2H-WSe2, defect pair of a selenium vacancy and hydrogen at an interstitial site (V_Se–H_i), C_3v-symmetric center with charge +1, 2H host at measured lattice parameters; r²SCAN; mean distance from H to 3 W neighbours (for the defect's H) 2.043 Å; net spin moment 0 μB